Calculations on a tungsten substitutional on tantalum in TaSi₂ (space group P6₂22) with r²SCAN (remark: not checked against measurements) yield a relative formation energy of W (most stable site = 0) under extreme Ta-rich conditions, at which a native defect forms at no energy cost of 0.10 eV, a relative formation energy of W (most stable site = 0) under extreme Si-rich conditions, at which a native defect forms at no energy cost of 0.00 eV and a formation energy relative to the most stable W site, at the midpoint of the chemical potential range of 0.00 eV. With PBEsol, we obtain for a tungsten substitutional on nickel in NiAl (space group Pm3̄m) (remark: not checked against measurements) a relative formation energy of W (most stable site = 0) under extreme Ni-rich conditions, at which a native defect forms at no energy cost of 1.43 eV, a relative formation energy of W (most stable site = 0) under extreme Al-rich conditions, at which a native defect forms at no energy cost of 0.00 eV and a formation energy relative to the most stable W site, at the midpoint of the chemical potential range of 0.43 eV. Calculations on a tungsten substitutional on copper in CuAl (space group C2/m) (4i Wyckoff site of Cu, closest atom Al at a distance of 2.38 Å, unit cell with β = 125°) with PBEsol (remark: not checked against measurements) yield a relative formation energy of W (most stable site = 0) under extreme Cu-rich conditions, at which a native defect forms at no energy cost of 0.27 eV, a relative formation energy of W (most stable site = 0) under extreme Al-rich conditions, at which a native defect forms at no energy cost of 0.27 eV and a formation energy relative to the most stable W site, at the midpoint of the chemical potential range of 0.27 eV. With r²SCAN, we obtain for a tungsten substitutional on silicon in MoSi₂ (space group I4/mmm) (remark: not checked against measurements) a relative formation energy of W (most stable site = 0) under extreme Mo-rich conditions, at which a native defect forms at no energy cost of 0.00 eV, a relative formation energy of W (most stable site = 0) under extreme Si-rich conditions, at which a native defect forms at no energy cost of 8.54 eV and a formation energy relative to the most stable W site, at the midpoint of the chemical potential range of 4.12 eV. Calculations on a tungsten substitutional on cobalt in CoSi (space group P2₁3) with RPBE (remark: not checked against measurements) yield a relative formation energy of W (most stable site = 0) under extreme Co-rich conditions, at which a native defect forms at no energy cost of 1.96 eV, a relative formation energy of W (most stable site = 0) under extreme Si-rich conditions, at which a native defect forms at no energy cost of 0.00 eV and a formation energy relative to the most stable W site, at the midpoint of the chemical potential range of 0.23 eV. Calculations on off-center W on the Co site in CoSi₂ (space group Fm3̄m) with PBEsol (remark: not checked against measurements) yield a relative formation energy of W (most stable site = 0) under extreme Co-rich conditions, at which a native defect forms at no energy cost of 1.66 eV, a relative formation energy of W (most stable site = 0) under extreme Si-rich conditions, at which a native defect forms at no energy cost of 0.80 eV and a formation energy relative to the most stable W site, at the midpoint of the chemical potential range of 1.23 eV. With PBEsol, we obtain for a tungsten substitutional on rhodium in RhAl (space group Pm3̄m) (remark: not checked against measurements) a relative formation energy of W (most stable site = 0) under extreme Rh-rich conditions, at which a native defect forms at no energy cost of 1.38 eV, a relative formation energy of W (most stable site = 0) under extreme Al-rich conditions, at which a native defect forms at no energy cost of 0.00 eV and a formation energy relative to the most stable W site, at the midpoint of the chemical potential range of 0.00 eV. With RPBE, we obtain for a tungsten substitutional on zirconium in Al₃Zr (space group I4/mmm) (D0_23 structure) (remark: not checked against measurements) a relative formation energy of W (most stable site = 0) under extreme Al-rich conditions, at which a native defect forms at no energy cost of 0.00 eV, a relative formation energy of W (most stable site = 0) under extreme Zr-rich conditions, at which a native defect forms at no energy cost of 1.10 eV and a formation energy relative to the most stable W site, at the midpoint of the chemical potential range of 0.00 eV.